[B3LYP-D4/C-PCM with no outer waters] [ScCl2(OH)(H2O)3] in aqueous solution, distorted octahedron, spin multiplicity 1: shortest bond length from Sc to Cl = 2.453 Å, longest bond length from Sc to Cl = 2.461 Å, bond length from Sc to hydroxide = 1.937 Å, shortest bond length from Sc to water = 2.235 Å, longest bond length from Sc to water = 2.268 Å